Relaxed structures from a DFT study of B substituting for Si at the Σ9 (221)[1-10] symmetric tilt grain boundary in diamond-cubic Si

They can include metastable forms and reference structures, such as a clean host or a free molecule. Learned potentials proposed many of the starting structures, and made any amorphous part.

A periodic cell (BSi203, charge -1), relaxed in r2SCAN:
204
Lattice="11.549 0 0 0 11.549 0 0 0 31.0026" pbc="T T T"
Si 2.889 6.931 0.262
Si 6.737 6.933 0.262
Si 10.588 6.933 0.262
Si 0.963 5.616 0.684
Si 4.813 5.616 0.684
Si 8.663 5.618 0.683
Si 0.964 10.049 1.244
Si 4.813 10.049 1.244
Si 8.663 10.048 1.246
Si 2.888 8.785 1.656
Si 6.737 8.786 1.658
Si 10.588 8.786 1.658
Si 2.889 1.535 2.101
Si 6.739 1.532 2.098
Si 10.588 1.532 2.098
Si 0.964 0.327 2.704
Si 4.813 0.327 2.704
Si 8.663 0.326 2.706
Si 0.963 4.832 2.914
Si 4.814 4.832 2.914
Si 8.663 4.834 2.912
Si 6.739 3.537 3.344
Si 10.586 3.537 3.344
Si 2.888 3.54 3.35
Si 2.888 8.044 3.902
Si 6.737 8.045 3.904
Si 10.588 8.045 3.904
Si 0.964 6.739 4.324
Si 4.813 6.739 4.324
Si 8.663 6.74 4.322
Si 0.964 11.22 4.926
Si 4.812 11.219 4.926
Si 8.662 11.218 4.928
Si 2.888 9.935 5.314
Si 6.737 9.936 5.317
Si 10.588 9.936 5.317
Si 2.888 2.891 5.662
Si 6.74 2.883 5.652
Si 10.585 2.883 5.652
Si 0.963 1.63 6.214
Si 4.813 1.63 6.214
Si 8.662 1.622 6.224
Si 0.963 6.089 6.603
Si 4.812 6.089 6.603
Si 8.662 6.089 6.6
Si 6.738 4.789 7.041
Si 10.586 4.789 7.041
Si 2.888 4.796 7.062
Si 2.887 9.304 7.56
Si 6.735 9.304 7.564
Si 10.589 9.304 7.564
Si 0.963 8.021 7.965
Si 4.812 8.021 7.965
Si 8.662 8.023 7.963
Si 0.964 0.981 8.496
Si 4.811 0.981 8.496
Si 8.662 0.966 8.512
Si 2.887 11.229 8.933
Si 6.726 11.22 8.95
Si 10.597 11.22 8.95
Si 6.737 4.143 9.324
Si 10.586 4.143 9.324
Si 2.887 4.159 9.354
Si 0.965 2.889 9.884
Si 4.809 2.889 9.884
Si 8.662 2.883 9.886
Si 0.97 7.395 10.211
Si 4.803 7.395 10.211
Si 8.661 7.394 10.21
Si 6.733 6.114 10.594
Si 10.59 6.115 10.595
Si 2.887 6.12 10.652
Si 2.886 10.563 11.205
Si 6.708 10.56 11.232
Si 10.614 10.559 11.233
Si 8.661 9.285 11.63
Si 0.988 9.24 11.683
Si 4.785 9.24 11.683
Si 8.66 2.225 12.191
Si 0.977 2.256 12.19
Si 4.795 2.256 12.19
Si 2.886 0.933 12.6
Si 6.72 0.945 12.605
Si 10.601 0.945 12.605
Si 6.73 5.449 12.812
Si 10.592 5.45 12.812
Si 2.886 5.644 12.934
Si 8.661 4.249 13.403
Si 0.997 4.289 13.398
Si 4.775 4.289 13.398
Si 1.184 8.367 13.903
Si 4.587 8.367 13.903
Si 8.66 8.511 13.861
B 2.886 7.243 14.233
Si 6.676 7.29 14.253
Si 10.645 7.29 14.254
Si 2.885 0.13 14.822
Si 6.705 0.104 14.807
Si 10.615 0.104 14.807
Si 0.992 10.308 15.207
Si 4.779 10.307 15.207
Si 8.66 10.383 15.224
Si 0.995 4.661 15.748
Si 4.776 4.661 15.749
Si 8.66 4.617 15.757
Si 2.885 6.095 15.963
Si 6.732 5.925 16.163
Si 10.588 5.925 16.163
Si 2.886 1.499 16.729
Si 6.714 1.495 16.709
Si 10.607 1.495 16.709
Si 8.661 2.738 17.112
Si 0.973 2.783 17.117
Si 4.799 2.783 17.117
Si 0.965 10.015 17.579
Si 4.806 10.015 17.579
Si 8.66 10.028 17.585
Si 2.886 11.223 18.188
Si 6.726 11.227 18.18
Si 10.594 11.227 18.18
Si 2.886 6.728 18.28
Si 6.733 6.722 18.384
Si 10.588 6.722 18.384
Si 0.973 8.006 18.808
Si 4.799 8.006 18.808
Si 8.661 8.013 18.815
Si 0.965 3.509 19.365
Si 4.807 3.509 19.365
Si 8.661 3.495 19.36
Si 2.886 4.834 19.738
Si 6.738 4.807 19.784
Si 10.584 4.808 19.784
Si 2.887 0.334 20.405
Si 6.733 0.335 20.4
Si 10.589 0.336 20.4
Si 0.964 1.622 20.786
Si 4.809 1.622 20.786
Si 8.661 1.615 20.787
Si 0.965 8.66 21.112
Si 4.809 8.66 21.112
Si 8.661 8.666 21.118
Si 2.887 9.917 21.682
Si 6.733 9.918 21.677
Si 10.59 9.918 21.677
Si 2.887 5.467 22.033
Si 6.738 5.458 22.064
Si 10.585 5.459 22.064
Si 0.963 6.758 22.503
Si 4.811 6.757 22.503
Si 8.662 6.759 22.508
Si 0.964 2.25 23.034
Si 4.811 2.25 23.034
Si 8.662 2.247 23.034
Si 2.887 3.541 23.419
Si 6.737 3.532 23.436
Si 10.586 3.532 23.436
Si 2.888 10.566 23.963
Si 6.736 10.567 23.96
Si 10.588 10.567 23.96
Si 0.964 0.318 24.401
Si 4.812 0.318 24.401
Si 8.662 0.315 24.4
Si 0.964 7.405 24.788
Si 4.812 7.404 24.788
Si 8.662 7.407 24.791
Si 2.888 8.661 25.355
Si 6.736 8.662 25.353
Si 10.588 8.663 25.353
Si 2.888 4.165 25.672
Si 6.738 4.162 25.684
Si 10.587 4.162 25.684
Si 0.963 5.445 26.074
Si 4.813 5.445 26.074
Si 8.662 5.445 26.075
Si 0.964 0.968 26.679
Si 4.813 0.968 26.679
Si 8.663 0.966 26.679
Si 2.888 2.275 27.093
Si 6.738 2.272 27.099
Si 10.587 2.272 27.099
Si 2.888 9.314 27.662
Si 6.737 9.314 27.661
Si 10.588 9.315 27.661
Si 0.964 10.61 28.09
Si 4.812 10.61 28.09
Si 8.663 10.609 28.09
Si 0.964 6.1 28.296
Si 4.813 6.1 28.296
Si 8.663 6.102 28.297
Si 2.889 7.306 28.904
Si 6.738 7.307 28.903
Si 10.588 7.307 28.903
Si 2.888 3.014 29.341
Si 6.738 3.012 29.345
Si 10.587 3.012 29.345
Si 0.963 4.274 29.756
Si 4.813 4.274 29.756
Si 8.663 4.275 29.757
Si 0.965 11.394 30.32
Si 4.813 11.394 30.32
Si 8.663 11.392 30.32
Si 2.889 1.162 30.74
Si 6.739 1.159 30.74
Si 10.588 1.159 30.74
